Compound & Space group & Case & Method & Remark & Result & experiment \\
\hline
AgHgF5 & Immm & - & PBEsol & - & formation energy per atom -1.16 eV per atom & - \\
tetragonal MnCdGe2As4 & I-4, no. 82 & - & MACE-MPA-0 (machine-learned potential) & without LO-TO splitting & highest-frequency Γ mode without LO–TO splitting 236 cm⁻¹ & - \\
Mn2Au5 & C2/m & no spin & TPSS & - & DOS near E_F (about ±0.4 eV) 1.072 states/eV per atom & - \\
orthorhombic PbCdTe2 & Amm2, no. 38 & - & vdW-DF2 & - & DOS near E_F (about ±0.2 eV) 0.199 states/eV per atom & - \\
monoclinic VPt2Se3Te3 & Cm, no. 8 & - & LDA & - & magnetization M 0.17 μB/atom & - \\
Ag4Cl2IBr & Ama2 & - & HSE06 & - & formation energy per atom -0.55 eV per atom & - \\
Hg5Sn2S7 & C2/m & at 2 GPa & PBEsol & - & DOS near E_F (about ±0.4 eV) 0.234 states/eV per atom & - \\
monoclinic TiSSe & Pc, no. 7 & - & HSE06 & doubtful: it includes the strain energy of another functional's geometry & relative energy vs. I212121 ordering 0.380 meV per atom & - \\
monoclinic C4H4N8 & P21/c, no. 14 & under 1 GPa & rVV10 & doubtful & directional harmonic mean hole mass ⟨1/m_h*⟩⁻¹ 2.678 m0 & - \\
Mo4Ag3O12 & Im-3 & - & r²SCAN & - & mass density 6.549 g/cm3; mean nearest-neighbour distance 2.024 Å; length of lattice vector a 7.698 Å; average distance from the Ag site to its 4 nearest neighbors 2.468 Å & - \\
cubic HfMnRhCo & F-43m, no. 216 & - & OFR2 & - & formation energy per atom -0.46 eV per atom & - \\
trigonal Ti2VS4Te2 & P3m1, no. 156 & - & rev-vdW-DF2 & - & DOS near E_F (about ±0.2 eV) 0.699 states/eV per atom; spin polarisation of the electronic states near the Fermi level 5.95 %; largest local spin magnetic moment μ_spin 0.816 μ_B & - \\
monoclinic Ta3NiO8 & Cm, no. 8 & - & HSE06 & - & V/N 13.0 Å^3/atom & - \\
tetragonal MgIr2CoC & P4/mmm, no. 123 & - & r²SCAN & - & compression modulus 222 GPa & - \\
CaLu2O4 & Fd-3m & - & r²SCAN & doubtful & directional harmonic mean hole mass ⟨1/m_h*⟩⁻¹ 1.801 m0 & - \\
TiPd2O6 & P-31m & on the lattice of ZrPd2O6 & HSE06 & - & compression modulus 159 GPa & - \\
15R-silicon carbide & R3m, no. 160 & +2.25% shear deformation between [11-20] and [1-100] & BLYP & - & directional harmonic mean hole mass ⟨1/m_h*⟩⁻¹ 0.714 m0 & unstrained SiC (phase not stated): hole mass = 1 m_e (mean value) \\
tetragonal V4Ta5 & I4/mmm, no. 139 & - & PET-OMat-S (machine-learned potential) & without LO-TO splitting & highest-frequency Γ mode without LO–TO splitting 224 cm⁻¹ & - \\
tetragonal PtIn2 & I4/mcm, no. 140 & - & r²SCAN & - & calculated bandgap 0.00 eV & - \\
monoclinic ordered Hf0.75Zr0.25S2 & C2/m, no. 12 & - & LDA & doubtful: it includes the strain energy of another functional's geometry & relative energy vs. R-3m ordering -0.102 meV per atom & - \\
monoclinic Ta2WMo6 & C2/m, no. 12 & - & HSE06 & - & calculated bandgap 0.00 eV & - \\
trigonal Ca2SnTe3 & P-3m1, no. 164 & - & LDA & - & formation energy per atom -1.19 eV per atom & - \\
monoclinic C4H3BrN2 & P21/c, no. 14 & under 1 GPa & rVV10 & without LO-TO splitting & highest-frequency Γ mode without LO–TO splitting 3096 cm⁻¹ & - \\
orthorhombic C4H4I2ZnN2 & Imma, no. 74 & under 1.5 GPa & HSE06+D3(BJ) & - & CBM effective mass 1.20 m0 & - \\